Calculated properties

compound; symmetry; case; method; remark; result
silicon (Si); -; C–S defect pair (CSi–SSi), charge +1, C3v symmetry, local vibrational mode: the only one, 2-fold degenerate; r²SCAN; -; harmonic isotopic shift Δν relative to ¹²C on ¹³C labeling of the defect's C atom -22.7 cm^-1
monoclinic ZrO2; P21/c; interstitial H, charge +1, C1 symmetry, local vibrational mode: the 2nd highest of 2, a bend or wag of H across its bond to O; r²SCAN; -; harmonic isotopic shift on replacing ¹⁶O with ¹⁸O at a site 0.98 Å from the defect's H -3.1 cm^-1
4H-silicon carbide; -; H interstitial (H_i), 4H polytype, charge -1, C3v symmetry, local vibrational mode: the 2nd highest of 2, 2-fold degenerate; r²SCAN; -; "H→D isotope shift of the defect's harmonic vibrational frequency -384.4 cm^-1; harmonic frequency ratio r = ω(H)/ω(D) for deuterium substitution of the defect's hydrogen 1.356"
beta-silicon nitride; -; Mg–H defect pair (Mg_Si–H_i), charge 0, Cs symmetry, local vibrational mode: the 3rd highest of 3 found about its light atoms, mostly of atoms other than the defect's H, in a phonon gap; r²SCAN; "its lab check passed, but had no case like this; may lie within the host's longitudinal optical band"; harmonic ¹⁴N → ¹⁵N isotope shift for an N atom 1.03 Å from the defect H atom -10.5 cm^-1
α-quartz SiO2; P3221; B on Si's site next to interstitial H, charge 0, C1 symmetry, local vibrational mode: the 6th highest of 7, in a phonon gap; r²SCAN; its lab check passed, but had no case like this; harmonic vibrational frequency shift on substituting ¹⁰B for the defect's ¹¹B 3.3 cm^-1
zinc-blende SiGe; F-43m; vacancy of Si next to interstitial H, an ordered alloy, charge -1, C3v symmetry, local vibrational mode: the highest of 2, mainly a stretch of Ge-H; r²SCAN; "the ground state's spin is unsure; another spin is lower in r2SCAN"; "H→D isotope shift of the defect's harmonic vibrational frequency -588.3 cm^-1; harmonic frequency ratio r = ω(H)/ω(D) for deuterium substitution of the defect's hydrogen 1.405"
monoclinic HfO2; P21/c; Si on Hf's site next to W on Hf's site, charge +2, C1 symmetry, local vibrational mode: the highest of 2, mainly a stretch of O-Si; r²SCAN; its lab check passed, but had no case like this; "harmonic vibrational frequency shift on substituting ³⁰Si for the defect's ²⁸Si -5.9 cm^-1; harmonic isotopic shift on replacing ¹⁶O with ¹⁸O at a site 1.64 Å from the defect's Si -38.1 cm^-1"
bixbyite indium oxide; -; N–vacancy defect pair (NO–VIn), charge +4, C1 symmetry, local vibrational mode: the 4th highest of 6 found about its light atoms; r²SCAN; "its lab check passed, but had no case like this; further local modes may be missing"; harmonic wavenumber shift Δν for ¹⁵N-for-¹⁴N substitution at the defect's nitrogen atom -18.3 cm^-1
zinc-blende GaAs; F-43m; B on Ga's site next to a vacancy of Ga, charge -3, Cs symmetry, local vibrational mode: the highest of 3; r²SCAN; -; harmonic vibrational frequency shift on substituting ¹⁰B for the defect's ¹¹B 23.9 cm^-1
gallium nitride (GaN); -; Li–H defect pair (Li_Ga–H_i), charge -1, C3v symmetry, local vibrational mode: the highest of 6, mainly a stretch of N-H; r²SCAN; -; "H→D isotope shift of the defect's harmonic vibrational frequency -967.1 cm^-1; harmonic frequency ratio r = ω(H)/ω(D) for deuterium substitution of the defect's hydrogen 1.373; harmonic ¹⁴N → ¹⁵N isotope shift for an N atom 1.01 Å from the defect H atom -7.0 cm^-1"
α-Al2O3; R-3c; Zn on Al's site next to interstitial H, charge 0, C1 symmetry, local vibrational mode: the 2nd highest of 3, a bend or wag of H across its bond to O; r²SCAN; -; "H→D isotope shift of the defect's harmonic vibrational frequency -351.8 cm^-1; harmonic frequency ratio r = ω(H)/ω(D) for deuterium substitution of the defect's hydrogen 1.376"
wurtzite ZnO; P63mc; Li on Zn's site next to interstitial H, charge 0, C3v symmetry, local vibrational mode: the 5th highest of 5, 2-fold degenerate, in a phonon gap; r²SCAN; its lab check passed, but had no case like this; "H→D isotope shift of the defect's harmonic vibrational frequency -11.7 cm^-1; harmonic frequency ratio r = ω(H)/ω(D) for deuterium substitution of the defect's hydrogen 1.037; harmonic frequency shift on replacing the defect's ⁷Li with ⁶Li 1.8 cm^-1"
beta-gallium oxide; -; H–O defect pair (H_i–O_i), charge -1, C1 but nearly Cs symmetry, local vibrational mode: the 5th highest of 5, mostly of atoms other than the defect's H and O; r²SCAN; its lab check passed, but had no case like this; harmonic wavenumber shift Δν on substituting ¹⁸O for ¹⁶O at the defect's oxygen site -2.5 cm^-1
CuAu-type InGaAs2; -; Si–H defect pair (Si_Ga–H_i), In and Ga in alternate (001) planes (the real alloy is mostly random), charge 0, Cs symmetry, local vibrational mode: the 4th highest of 5; r²SCAN; -; harmonic vibrational frequency shift on substituting ³⁰Si for the defect's ²⁸Si -10.3 cm^-1
InGaZnO4; P2/m; W on In's site next to interstitial O, Ga and Zn ordered in rows, charge +3, C1 symmetry, local vibrational mode: the only one found about its light atoms, mainly a stretch of O-O; r²SCAN; "its lab check passed, but had no case like this; further local modes may be missing"; "harmonic wavenumber shift Δν on substituting ¹⁸O for ¹⁶O at the defect's oxygen site -31.6 cm^-1; harmonic ¹⁶O → ¹⁸O isotope shift for an O atom 1.43 Å from the defect O atom -23.4 cm^-1"
HZO (HfZrO4); #7; C–H defect pair (C_O–H_i), polar orthorhombic phase, Hf and Zr in alternate (001) planes, charge +3, at a 3-fold site of O, C1 symmetry, local vibrational mode: the 5th highest of 5, an asymmetric O-C-O stretch; r²SCAN; "its lab check passed, but had no case like this; the structure may be metastable in r2SCAN"; "H→D isotope shift of the defect's harmonic vibrational frequency -18.0 cm^-1; harmonic frequency ratio r = ω(H)/ω(D) for deuterium substitution of the defect's hydrogen 1.021; harmonic isotopic shift Δν relative to ¹²C on ¹³C labeling of the defect's C atom -21.1 cm^-1; harmonic isotopic shift on replacing ¹⁶O with ¹⁸O at a site 1.46 Å from the defect's C -12.0 cm^-1"